Simulation summary

InAlN2 in Pmc21, (010) surface, 11.6 Å film by DFT (LDA) → electron affinity χ 4.57 eV
ordered Cd0.5Zn0.5S0.5Se0.5 (11-20) surface in P3m1, No. 156, film 4.1 angstroms in thickness by MACE-MPA-0 (machine-learned potential) → surface energy γ 0.16 J/m2
ordered Sb2S0.5Se1.5Te in P1, No. 1 by rev-vdW-DF2 → calculated largest spacing between adjacent energy levels near the Fermi level 0.410 eV, calculated E_LUMO − E_HOMO 0.410 eV
ordered MgTe0.25Se0.75 in P-43m, No. 215, Bi-for-Se substitution, 1-in-12 replacement by DFT (PBEsol) → total spin moment m_s of the cell 0.997 Bohr magnetons, highest spin magnetic moment among all atomic sites 0.297 Bohr magnetons
ordered Sr0.375Ca0.625 in I4/mmm, No. 139 by MACE-MPA-0 (machine-learned potential) → atomic volume 46.9 Å³ per atom
PbWS4 (001) surface in I4_1/a, No. 88, film 7.8 angstroms in thickness by DFT (LDA) → calculated minimum direct band gap 0.840 eV
WSSe in R3m, No. 160, sheet, 2 layers thick by LAK → hole eff. mass (directional harmonic avg.) 0.945 mₑ
Au5CuSn6 (10-10) surface in P-3m1, No. 164, film 3.8 angstroms in thickness by optB88-vdW (remark: doubtful) → D(E) averaged from about 0.2 eV below to about 0.2 eV above E_F 0.634 states/eV per atom
HfSeS in P-3m1, No. 164 by vdW-DF-cx → calculated largest spacing between adjacent energy levels near the Fermi level 0.378 eV, calculated E_LUMO − E_HOMO 0.378 eV
ordered Sn0.5Ge0.5SSe, sheet by DFT (r2SCAN) → electron affinity χ 5.66 eV
Th2Cu in I4/mcm, (101) surface, 8.9 Å film by DFT (PBEsol) → calculated band gap E_g 0.00 eV; vs experiment: bulk Th2Cu (I4/mcm): band gap 0 eV (a metal, no gap)
ordered Hf0.5Zr0.5SeTe in P2/m, No. 10, sheet, 2 layers thick by DFT (r2SCAN) → work function 5.03 eV
ordered Sn0.5Ge0.5 in P-3m1, No. 164, neutral vacancy on the Ge sublattice (next to 1 Ge and 3 Sn), 32-atom simulation cell by DFT (r2SCAN) → D(E) averaged from about 0.4 eV below to about 0.4 eV above E_F 0.164 states/eV per atom
ordered Mg3Sb0.5As1.5 in R-3m, No. 166 by DFT (PBEsol) → bulk modulus K 48 GPa
ordered Al0.75In0.25N in Cmmm, No. 65 by DFT (PBE) → G_VRH 156.6 GPa, isotropic Young's modulus in the Voigt–Reuss–Hill (VRH) scheme 380.4 GPa
Si2CGe in Pmn21 by PET-MAD-S 1.6 (machine-learned potential) → atomic volume 14.8 Å³ per atom
TaW2 in Fmmm, (001) surface, 13.5 Å film by DFT (PBE) → D(E) averaged from about 0.2 eV below to about 0.2 eV above E_F 0.594 states/eV per atom
W3SeS5, sheet by rev-vdW-DF2 (remark: doubtful: the cell and its end members may not have kept one structure) → mixing enthalpy ΔH_mix with respect to WS2 and WSe2 in the same 2D structure 0.036 meV per atom
demicheleite-(Br) (bismuth sulfobromide), neutral S antisite on the Br site, relative to the pure elements, supercell of 24 atoms by r2SCAN+D4 (remark: doubtful: it includes the strain energy of another functional's geometry) → ΔE_f 2.19 eV
Ni3Cl5Br in Cm, No. 8, sheet, 2 layers thick by rev-vdW-DF2 → calculated band gap E_g 0.57 eV
CoCuGeSi (010) surface in Pmn2_1, No. 31, film 16.9 angstroms in thickness by WC → work function 4.75 eV
Ti2HfCN2 in P-3m1, Bi substituting for Ti, 1 in 8 by DFT (r2SCAN) → D(E) averaged from about 0.4 eV below to about 0.4 eV above E_F 0.304 states/eV per atom
Ni3Ag3Sn2 in P-4m2, No. 115, Fe-for-Ni substitution (site 2 of 3), x_Fe = 16.7% by WC → D(E) averaged from about 0.4 eV below to about 0.4 eV above E_F 0.602 states/eV per atom, near-E_F spin polarization -13.32 %, total spin moment m_s of the cell 2.505 Bohr magnetons, highest spin magnetic moment among all atomic sites 2.530 Bohr magnetons
WNbO4 in Cmmm, (010) surface, 14.1 Å film by DFT (PBE) → work function 4.89 eV
rutile chromium dioxide (100) surface, film 4.4 angstroms in thickness by DFT (PBE) (remark: doubtful: it includes the strain energy of another functional's geometry) → surface energy γ 0.97 J/m2
Ba4Cu2O3S3 in P1, No. 1, neutral vacancy on the Ba sublattice (site 4 of 4), 36-atom simulation cell by PBE0 → calculated E_LUMO − E_HOMO 1.195 eV
In4AlGaP4As2 in P2, No. 3, Sn-for-As substitution, 1-in-4 replacement by revPBE → calculated E_LUMO − E_HOMO 0.000 eV
B1 magnesium selenide (001) surface, film 13.6 angstroms in thickness by DFT (PBEsol) → electron affinity χ 3.52 eV
GeBi2Te4 in R3m, Sb substituting for Bi (site 2 of 2), 1 in 8 by MACE-MPA-0 (machine-learned potential) (remark: doubtful: it includes the strain energy of another functional's geometry) → substitutional energy 0.30 eV
TaWS2Se2 in P-6m2, No. 187, Sc-for-Ta substitution, 1-in-4 replacement by optB88-vdW → substitutional energy -0.68 eV
Cs6CuAgO2 in P-6m2, No. 187 by MACE-MPA-0 (machine-learned potential) → atomic volume 40.3 Å³ per atom
InGa2AlO6 in Cm, neutral O vacancy (next to 1 Al, 2 Ga and 1 In), 30-atom cell, from the pure elements by MACE-MPA-0 (machine-learned potential) → ΔE_f 4.15 eV